Computed values

According to a mean-field microkinetic model on RPBE//rev-vdW-DF2 (worse than guessing on published processes), thermal ALD of Cu on Cu(111) from Cu(dmap)2, then SiH4 (doses: 10 Pa for 2 s then 100 Pa for 10 s, with 5 s purges, dmap: 1-dimethylamino-2-propoxide) (remark: this model missed its lab check; depends on steps whose barriers are unknown; the precursor already loosens a ligand as it lands; the model has no sink for the precursor's carbon, so any that stays limits growth; no growth of Cu, with solid Si favoured; that may be false, as this functional puts deposition too far uphill) has a net Cu loading per cycle at T = 300 °C of 0.00 atoms/nm² and a net Cu loading per cycle at T = 400 °C of 0.00 atoms/nm².